Simulation summary

HSE06 with spin-orbit coupling where it matters, at 300 K predicts that GeSeS in P4$_2$mc, no. 105 (carriers: holes) has a valence-band DOS effective mass m$_d$* from HSE06 of 3.42 m₀.